Computed values

With r2SCAN, we obtain for Fe2Au4Pd3 (space group C2/m) an average volume per atom of 15.6 Å³/atom.
Calculations on Pd6MnCoPt2Ni14 (space group Fmm2) with PET-OMat-S (machine-learned potential) yield an average volume per atom of 12.5 Å³/atom.
With r2SCAN, we obtain for In2NbVO8 (space group I-4) an average volume per atom of 11.3 Å³/atom.
Calculations on BaMgGaSn2 (space group I-4m2) with r2SCAN yield an average volume per atom of 28.6 Å³/atom.